First-principles data

wurtzite AlN alloyed with Mg and Mo at 25% and 8.33% of the cation sites, respectively, stress-free, one quasi-random Al32Mg12Mo4N48 cell by r2SCAN+rVV10 → effective coordination number of Al 3.8, mean bond length of Al 1.888 Å, effective coordination number of Mo 3.9, mean bond length of Mo 1.865 Å, effective coordination number of Mg 3.8, mean bond length of Mg 2.049 Å
SiF4 adsorbate on hydroxylated rutile SnO2(110) with surface densities of 4.7 nm⁻² terminal OH and 4.7 nm⁻² bridging OH, coverage 0.78 per nm², intact by RPBE-D3//r2SCAN+rVV10 (remark: not checked against measurements; depends on the slab's thickness) → adsorption energy (negative if bound) -0.03 eV
amorphous SiO2 with 4.1 OH/nm², reaction O-H* + Si(nBu)(OH)3 → O-Si(nBu)(OH)2* + H2O (Si(nBu)(OH)3 = butyltrihydroxysilane), 1.45 nm² cell, gas at 10 Pa by transition-state theory on optB88-vdW//r2SCAN+rVV10 (remark: r2SCAN+rVV10 missed its lab check on sticking probabilities; one patch of a glass that a learned potential made; the slab has a lower form; with estimated vibrations) → log10 of the rate constant of the reaction from the adsorbed state in s⁻¹ (250 °C) 0.1
Cu/Co(0001) (single adatom, 1.5% biaxial compression) by transition-state theory on RPBE (remark: not checked against measurements; only a scale, as the barrier is under 3 kT) → rate per path of hopping in the easiest direction (25 °C) 1.9e+11 s⁻¹, rate per path of hopping in the easiest direction (100 °C) 2.9e+11 s⁻¹, rate per path of hopping in the easiest direction (250 °C) 4.7e+11 s⁻¹, rate per path of hopping in the easiest direction (400 °C) 6.2e+11 s⁻¹
wz-Al0.83Sc0.17N with a cation-site Gd concentration of 16.7%, stress-free, one quasi-random Al32Sc8Gd8N48 cell by PBEsol → static permittivity perpendicular to c (at fixed strain) 10.82, static permittivity along c (at fixed strain) 13.86
Ti(NH)Cl2(ads) → Ti(NH)Cl(ads) + Cl(ads) on TiN(100) with mixed N/Ti termination by RPBE//rev-vdW-DF2 → activation barrier from the adsorbed reactant 1.19 eV
t-HfO2 (101) slab in vacuum (P42/nmc, 5 cation layers), indexed on a 3.6 × 3.6 × 5.2 Å cell, with 3 HCl taken up on each face per 45 Å² cell by r2SCAN+rVV10 (remark: the same calculation in HSE06 missed its lab check; it may have no barrier to the lower form; some molecules are loosely bound and turn easily; sensitive to the arrangement of H; only metastable; the k-mesh can miss a band edge) → ionisation energy (from the bulk band edge, mean of both faces) 8.52 eV
oxygen interstitial defect in a-In-Zn-O, In/Zn = 1/5, mean over sites by HSE06 (remark: a learned potential made the glass; not checked against measurements, and a related check on crystals missed; the RPA puts such levels lower in energy) → transition level below conduction band (0/-2) 0.72 eV